Calculated properties

crystal & space group & functional & compression modulus [GPa] \\
\hline
AuLa$_{3}$N & Pnma, No. 62 & r²SCAN+rVV10 & 78 \\